Simulation summary

With r2SCAN molecular dynamics, we obtain for the Al recoil in AlF<sub>3</sub> (α-AlF<sub>3</sub> structure, struck atom bonded to 6 F, 176-atom cell, T = 0 K, recoil along [1 -0.14 -0.86 -0.18] (four-index hexagonal axes), 22° off the nearest bond vector, passing 0.5 Å from the F atom 4.1 Å ahead) (remark: not checked against measurements) a threshold displacement energy (for any lasting damage) of 53.8 eV and a threshold displacement energy (for a Frenkel pair, not necessarily of the struck atom) of 53.8 eV. With r2SCAN molecular dynamics, we obtain for the N recoil in BN (hexagonal BN structure, bonded to 3 B, 192-atom cell at 0 K, at r2SCAN+rVV10's lattice, kicked about 3° off [11-20], 33° from pointing at a bonded neighbour, on a line that passes 0.1 Å from the N atom 2.5 Å ahead) (remark: not checked against measurements) a threshold displacement energy (for any lasting damage) of 31.1 eV and a threshold displacement energy (for a Frenkel pair, not necessarily of the struck atom) of 31.1 eV.